We ran WC on NbCu7 (Fm-3m) and found that its ΔEf is 0.24 eV atom⁻¹.
When CuInSi2O6 (R3, rhombohedral) is calculated with SCAN+rVV10 (remark: doubtful: it includes the strain energy of another functional's geometry), the ΔEf is -2.26 eV atom⁻¹.
When Sr2CaNAs (Imma, orthorhombic) is calculated with BLYP+D3, the ΔEf is -1.39 eV atom⁻¹.
We ran vdW-DF2 on Nb2Cu3Ir (P63/mmc, hexagonal) (remark: doubtful: it includes the strain energy of another functional's geometry) and found that its ΔEf is 0.06 eV atom⁻¹.
We ran HSE06 hybrid DFT on ordered Hf3Sn0.5Si0.5 (Pm-3, cubic) and found that its ΔEf is -0.18 eV atom⁻¹.
When KAlSe2 (I4/mcm, tetragonal) is calculated with DFT (PBEsol), the ΔEf is -1.10 eV atom⁻¹.
When InB2NSb2 (Cm, monoclinic) is calculated with MS-PBEl (remark: doubtful: it includes the strain energy of another functional's geometry), the ΔEf is 0.24 eV atom⁻¹.
When CdAlInS2Te2 (C2, monoclinic) is calculated with PET-MAD-S 1.6 (machine-learned potential), the ΔEf is -0.76 eV atom⁻¹.
When C18H15IF3NO (P1, triclinic) is calculated with HSE06+D3(BJ) (remark: doubtful: it includes the strain energy of another functional's geometry), the ΔEf is -0.26 eV atom⁻¹.
We ran r2SCAN meta-GGA on ordered AlP0.2Sb0.8 (I-4, tetragonal) and found that its ΔEf is -0.33 eV atom⁻¹.
We ran optPBE-vdW on Ag2FeCuP2O8 (P-4, tetragonal) (remark: doubtful: it includes the strain energy of another functional's geometry) and found that its ΔEf is -1.49 eV atom⁻¹.
We ran DFT (PBEsol) on calcium fluoride hydride (CaHF) (P4/nmm, tetragonal) and found that its ΔEf is -2.27 eV atom⁻¹.
We ran r2SCAN meta-GGA on CuMgSe2 (Cmc21) and found that its ΔEf is -0.67 eV atom⁻¹.
We ran SevenNet-l3i5 (machine-learned potential) on RbIF (I4/mmm, tetragonal) and found that its ΔEf is -1.89 eV atom⁻¹.
We ran DFT (PBEsol) on Zr2CoSi2 (Immm, orthorhombic) and found that its ΔEf is -0.95 eV atom⁻¹.
We ran r2SCAN meta-GGA on HfPtNi2Al4 (R3m, rhombohedral) and found that its ΔEf is -0.64 eV atom⁻¹.
We ran r2SCAN meta-GGA on SrAuZn2Ga (I4mm) and found that its ΔEf is -0.49 eV atom⁻¹.
We ran MACE-MPA-0 (machine-learned potential) on CsHg (Pm-3m) and found that its ΔEf is -0.20 eV atom⁻¹.
When BeCu2GeTe4 (I-4) is calculated with HSE06 hybrid DFT, the ΔEf is -0.28 eV atom⁻¹.
When Ti2SnS4Te2 (Cm, monoclinic) is calculated with DFT-LDA (remark: doubtful: it includes the strain energy of another functional's geometry), the ΔEf is -0.85 eV atom⁻¹.
When Na3LiGa4C4 (P-6m2) is calculated with AM05 (remark: doubtful: it includes the strain energy of another functional's geometry), the ΔEf is 0.39 eV atom⁻¹.
We ran optB88-vdW on MgSc3O (Cmmm) (remark: doubtful: it includes the strain energy of another functional's geometry) and found that its ΔEf is -1.38 eV atom⁻¹.
When Ni5Al4Ge (P4/mmm) is calculated with r2SCAN meta-GGA, the ΔEf is -0.54 eV atom⁻¹.
When LuSbO4 (P21/c, monoclinic) is calculated with r2SCAN meta-GGA, the ΔEf is -2.61 eV atom⁻¹.
When MnFe3Co3Pt (P4mm, tetragonal) is calculated with DFT (PBEsol) (remark: not the ground state), the ΔEf is 0.02 eV atom⁻¹.
When Fe3Ag5CoNi (Pm, monoclinic) is calculated with PET-OMat-S (machine-learned potential), the ΔEf is 0.38 eV atom⁻¹.
When Pb4Sn2Te3Se3 (C2/m, monoclinic) is calculated with PET-OMat-S (machine-learned potential), the ΔEf is -0.43 eV atom⁻¹.
When KIrSe2 (R-3m, rhombohedral) is calculated with HSE06 hybrid DFT, the ΔEf is -0.82 eV atom⁻¹.
When Ba2Rh2Zn (C2/c) is calculated with DFT-LDA (remark: doubtful: it includes the strain energy of another functional's geometry), the ΔEf is -0.26 eV atom⁻¹.
We ran HSE06 hybrid DFT on Ba2PtCuAl4 (Amm2, orthorhombic) and found that its ΔEf is -0.58 eV atom⁻¹.
We ran HSE06 hybrid DFT on BaMoPO6 (P312) (remark: doubtful: it includes the strain energy of another functional's geometry) and found that its ΔEf is -2.35 eV atom⁻¹.
We ran HSE06 hybrid DFT on Pd8Ga2Bi (C2/m, monoclinic) (remark: doubtful: it includes the strain energy of another functional's geometry) and found that its ΔEf is -0.61 eV atom⁻¹.